DFT results

According to PBEsol, the (10-10) surface of TiNb2Zn6 [P6/mmm] (6.3 Å film) has a density of states within about 0.2 eV of the Fermi energy of 0.970 states/eV per atom.

According to PBEsol, a neutral Rh-on-Sc antisite in ScRh3C [Pm-3m] (35-atom cell) (remark: doubtful: the moment doesn't fit the electron count, so bands are partly filled on this k-mesh) has a computed gap between the highest occupied and lowest unoccupied levels of 0.000 eV.